DFT results

[DFT (PBE)] TiTaGe₂Si₂ (space group F222, no. 22): mean density of states in a window of roughly ±0.2 eV centred on EF = 0.289 states/eV per atom
[rev-vdW-DF2] GeC (space group Imm2, no. 44): mean density of states in a window of roughly ±0.2 eV centred on EF = 0.054 states/eV per atom
[DFT (LDA)] CuCdSb (space group F4̄3m, no. 216): mean density of states in a window of roughly ±0.2 eV centred on EF = 0.293 states/eV per atom, mean Fermi velocity ⟨vF⟩ = 8.955 10⁵ m/s
[DFT (PBE)] ordered W₀.₅Mo₀.₅N (space group P3̄m1, no. 164), +3% [0001] uniaxial strain: mean density of states in a window of roughly ±0.2 eV centred on EF = 0.492 states/eV per atom, mean Fermi velocity ⟨vF⟩ = 6.857 10⁵ m/s, strain-induced change in total energy = 18.47 meV atom⁻¹, axial stress under uniaxial loading (tensile positive) = 19.53 GPa
[PBE+D3] Au₅Bi (space group R32, no. 155): mean density of states in a window of roughly ±0.2 eV centred on EF = 0.243 states/eV per atom
[DFT (PBEsol)] HfVCSi (space group R3m, no. 160), at a pressure of 20 GPa (remark: doubtful: the average over energy may be far from the value at the Fermi level itself, and can even change the other way): mean density of states in a window of roughly ±0.2 eV centred on EF = 0.671 states/eV per atom
[DFT (LDA)] ordered Sn₀.₅Ge₀.₅Te (space group Pmn2₁, no. 31): mean density of states in a window of roughly ±0.2 eV centred on EF = 0.077 states/eV per atom
[DFT (PBEsol)] CaHg₂Sb₂ (space group I4/mmm, no. 139), at a pressure of 8 GPa: mean density of states in a window of roughly ±0.2 eV centred on EF = 0.436 states/eV per atom
[SCAN] CsHgMoS4 (space group F-43m): mean density of states in a window of roughly ±0.2 eV centred on EF = 0.580 states/eV per atom
[DFT (PBE)] ZrW₂N₃ (space group I4/mmm, no. 139), lattice parameters set to ZrV₂N₃ values: mean density of states in a window of roughly ±0.2 eV centred on EF = 0.477 states/eV per atom
[DFT (PBEsol)] CoFe (space group P2₁/m, no. 11): mean density of states in a window of roughly ±0.2 eV centred on EF = 0.909 states/eV per atom, spin polarization near EF = -64.74 %, highest spin moment of any atom = 2.555 Bohr magnetons [experiment: Fe0.5Co0.5 (alloy): ordered moment 2.9 μB (for Fe, neutron diffraction)]
[r2SCAN+D3(BJ)-ATM] Ba₂BiNbO₆ (space group P4/mmm, no. 123), at a pressure of 5 GPa: mean density of states in a window of roughly ±0.2 eV centred on EF = 0.128 states/eV per atom
[AM05] rhombohedral Bi, -1.5% [11̄00] uniaxial strain (remark: doubtful): mean density of states in a window of roughly ±0.2 eV centred on EF = 0.080 states/eV per atom
[DFT (PBEsol)] NiCu (space group Pm-3m) (remark: doubtful): mean density of states in a window of roughly ±0.2 eV centred on EF = 1.229 states/eV per atom, spin polarization near EF = -36.14 %, Young's modulus (Voigt–Reuss–Hill average) = 122.5 GPa, single-crystal elastic constant C11 = 195.6 GPa, single-crystal elastic constant C12 = 192.1 GPa, Voigt-Reuss-Hill Poisson ratio ν_VRH = 0.394 [experiment: Cu0.5Ni0.5 (alloy, Fm-3m): Young's modulus 200 GPa (film, homogeneous annealed foil, (111) texture, in-plane, microtensile test)]
[DFT (r2SCAN)] HgAsSe₂ (space group R3̄m, no. 166), lattice parameters set to HgSbSe₂ values: mean density of states in a window of roughly ±0.2 eV centred on EF = 0.521 states/eV per atom, mean Fermi velocity ⟨vF⟩ = 6.484 10⁵ m/s
[DFT (PBE)] B2 NiAl (space group Pm-3m), -1% uniaxial strain along [111]: mean density of states in a window of roughly ±0.2 eV centred on EF = 0.421 states/eV per atom, mean Fermi velocity ⟨vF⟩ = 6.976 10⁵ m/s, strain-induced change in total energy = 1.180 meV atom⁻¹, axial stress under uniaxial loading (tensile positive) = -3.050 GPa
[DFT (LDA)] NbReSSe₃ (space group P3m1, no. 156): mean density of states in a window of roughly ±0.2 eV centred on EF = 0.766 states/eV per atom, highest spin moment of any atom = 0.000 Bohr magnetons
[DFT (LDA)] NiFe (space group R3̄m, no. 166): mean density of states in a window of roughly ±0.2 eV centred on EF = 1.028 states/eV per atom, mean Fermi velocity ⟨vF⟩ = 3.365 10⁵ m/s, spin polarization near EF = -25.64 %, highest spin moment of any atom = 2.263 Bohr magnetons [experiment: Fe0.5Ni0.5 (alloy, Fm-3m): ordered moment 2.6 μB (for Fe, neutron diffraction and magnetometry)]
[SCAN] NiZnInBi (space group P3m1, no. 156), (0001)-plane biaxial strain: +1%: mean density of states in a window of roughly ±0.2 eV centred on EF = 0.376 states/eV per atom, mean Fermi velocity ⟨vF⟩ = 8.143 10⁵ m/s
[DFT (PBE)] WN (space group C2/m): mean density of states in a window of roughly ±0.2 eV centred on EF = 0.198 states/eV per atom, mean Fermi velocity ⟨vF⟩ = 5.902 10⁵ m/s
[DFT (LDA)] PbGeSe3 (space group R3m): mean density of states in a window of roughly ±0.2 eV centred on EF = 0.465 states/eV per atom
[DFT (PBEsol)] PdAu (space group R-3m), +1.5% biaxial strain in the (0001) plane: mean density of states in a window of roughly ±0.2 eV centred on EF = 0.667 states/eV per atom, mean Fermi velocity ⟨vF⟩ = 4.908 10⁵ m/s, strain-induced change in total energy = 5.645 meV atom⁻¹, average in-plane stress (σxx + σyy)/2 (tensile > 0) = 3.700 GPa
[DFT (PBEsol)] Fe₃Zn₄ (space group C2/m, no. 12): mean density of states in a window of roughly ±0.2 eV centred on EF = 0.609 states/eV per atom, spin polarization near EF = -34.12 %, highest spin moment of any atom = 2.241 Bohr magnetons
[DFT (PBEsol)] V₂WCrN₂ (space group P4mm, no. 99), lattice parameters set to Nb₂WCrN₂ values (remark: doubtful): mean density of states in a window of roughly ±0.2 eV centred on EF = 0.671 states/eV per atom
[DFT (PBE)] Au4Cl3Br (space group P4/mmm) (remark: doubtful): mean density of states in a window of roughly ±0.2 eV centred on EF = 0.216 states/eV per atom
[DFT (r2SCAN)] LuLaTe₆, isolated sheet, biaxially strained in plane by +1.5% (remark: doubtful): mean density of states in a window of roughly ±0.2 eV centred on EF = 0.244 states/eV per atom
[DFT (PBEsol)] IrPtNi₂Si₄ (space group Pm, no. 6), +1% [001] uniaxial strain: mean density of states in a window of roughly ±0.2 eV centred on EF = 0.273 states/eV per atom, strain-induced change in total energy = 0.801 meV atom⁻¹, axial stress under uniaxial loading (tensile positive) = 1.878 GPa
[DFT (LDA)] MnNi (space group Pm-3m), on the lattice of BeNi: mean density of states in a window of roughly ±0.2 eV centred on EF = 1.799 states/eV per atom, mean Fermi velocity ⟨vF⟩ = 2.683 10⁵ m/s, spin polarization near EF = -15.97 %, highest spin moment of any atom = 0.371 Bohr magnetons
[DFT (PBE)] MoRu (space group P4/mmm, no. 123): mean density of states in a window of roughly ±0.2 eV centred on EF = 1.087 states/eV per atom, mean Fermi velocity ⟨vF⟩ = 5.875 10⁵ m/s
[DFT (PBEsol)] VPt2Se6, sheet: mean density of states in a window of roughly ±0.2 eV centred on EF = 0.573 states/eV per atom, spin polarization near EF = 80.08 %, highest spin moment of any atom = 1.184 Bohr magnetons
[r2SCAN+rVV10] PtPdSi (space group F4̄3m, no. 216), (001)-plane biaxial strain: +3%: mean density of states in a window of roughly ±0.2 eV centred on EF = 0.376 states/eV per atom, mean Fermi velocity ⟨vF⟩ = 8.100 10⁵ m/s
[DFT (PBEsol)] Zr (space group Fm-3m): mean density of states in a window of roughly ±0.2 eV centred on EF = 1.422 states/eV per atom, energy relative to bcc = -30.74 meV atom⁻¹